Simulation summary

Crystal; Symmetry; Case; Method; Remark; Result
NiSi2; #225; random distribution of nickel vacancies, 12.1 per 100 lattice sites, or 36% of the Ni sites; GGA-PBEsol; -; "typical Ni–Ni NN distance 3.69 Å; typical nearest-neighbor distance from Ni to Si 2.31 Å; typical Si–Si NN distance 2.46 Å"
NiSi as a non-crystalline solid; -; melt-quenched; GGA-PBEsol; a learned potential made the glass; "characteristic distance from Ni to its nearest Ni neighbour 2.50 Å; typical distance from Ni to its nearest Si neighbor 2.27 Å; characteristic distance from Si to its nearest Si neighbour 2.53 Å"
Al3Ni; Pnma; randomly placed Al atoms on Ni sites, 6.2 per 100 lattice sites, or 25% of the Ni sites; GGA-PBEsol; "many defects may have changed form on relaxing; a cell changed shape, which a film might not allow"; "typical Ni–Ni NN distance 3.75 Å; typical nearest-neighbor distance from Ni to Al 2.40 Å; typical Al–Al NN distance 2.68 Å"
NiAl; #221; random distribution of nickel vacancies, 6.1 per 100 lattice sites, or 12% of the Ni sites; GGA-PBEsol; -; "typical Ni–Ni NN distance 2.79 Å; typical nearest-neighbor distance from Ni to Al 2.45 Å; typical Al–Al NN distance 2.78 Å"